First-principles data

We ran HSE06 on Ti3Pd5 (P4/mmm) (at 15 GPa) and found that its average DOS within approximately ±0.2 eV of the Fermi level is 0.442 states/eV per atom.

When monoclinic As$_4$SSe$_5$ (C2/m) is calculated with r2SCAN, the ΔH$_f$ is 0.0 eV per atom.

We ran SG4 on trigonal Hg$_3$MgSSe$_3$ (P3m1) and found that its G$_{VRH}$ is 13.42 GPa, its modulus of elasticity (Hill average) is 37.01 GPa, its elastic constant C$_{11}$ is 70.96 GPa, its elastic constant C$_{12}$ is 45.62 GPa, its elastic constant C$_{13}$ is 36.98 GPa and its elastic constant C$_{33}$ is 78.51 GPa.

We ran MACE-MPA-0 (machine-learned potential) on ordered Ba0.5Ca0.5TaO3 (P4/mmm) (remark: without LO-TO splitting) and found that its highest Γ-point phonon frequency is 636 cm⁻¹.

We ran PBEsol on orthorhombic SnHf$_2$O (Fdd2) (at 4 gigapascals) and found that its volume is 17 Å^3/atom.

We ran SevenNet-0 (machine-learned potential) on tetragonal Fe$_2$SrSe$_4$ (I4/m) (biaxial ε$_∥$ = +0.8%, (001) plane) and found that its volume is 24 Å^3/atom.

When trigonal Sn$_2$S$_3$Te (P3m1) is calculated with HSE06+D3(BJ), the computed band gap is 0.0 eV.

We ran r2SCAN on monoclinic ZnIn$_2$Te$_2$ (P2$_1$/m) and found that its average DOS within approximately ±0.2 eV of the Fermi level is 0.326 states/eV per atom.